When CoSi in Pnma is calculated with SOGGA, the formation energy from the elements is -0.68 eV per atom. Experimentally, CoSi (P213) has a formation enthalpy of -100 kJ/mol (298 K).
When ReMoB<sub>2</sub> in P2/c, monoclinic (2 + 2 superlattice) is calculated with DFT (r2SCAN), the formation energy from the elements is -0.32 eV per atom.
When FeNi<sub>5</sub> in Cmmm, orthorhombic is calculated with DFT (r2SCAN), the formation energy from the elements is -0.08 eV per atom.
When LaCuHg<sub>2</sub> in Cmcm, orthorhombic is calculated with vdW-DF3-opt2 (remark: doubtful: it includes the strain energy of another functional's geometry), the formation energy from the elements is -0.30 eV per atom.
We ran r2SCAN+D3(BJ) on AgAuF<sub>4</sub> in Pmmm, orthorhombic (1 + 1 superlattice) and found that its formation energy from the elements is -1.06 eV per atom.
When Mo<sub>3</sub>Ir in Pm-3n, cubic is calculated with optB88-vdW (remark: doubtful: it includes the strain energy of another functional's geometry), the formation energy from the elements is -0.07 eV per atom.
We ran r2SCAN+D3(BJ) on HfZrI4Cl2 in C2 (1 + 1 superlattice) and found that its formation energy from the elements is -1.56 eV per atom.
When Ag2Au in P-3m1 is calculated with DFT (r2SCAN), the formation energy from the elements is -0.04 eV per atom.